{"formula": "In2GeSb2", "sg": "C2/m", "xc": "r2SCAN+rVV10", "net magnetization [μ_B/atom]": 0.00}
{"formula": "Rb2LiScF6", "sg": "Fm-3m", "xc": "DFT-r2SCAN", "net magnetization [μ_B/atom]": 0.00}